First-principles data

- SnSi$_4$C$_5$ (Cm), +1% axial strain in the [010] direction: PBE0+D3(BJ)-ATM computed smallest direct gap 2.968 eV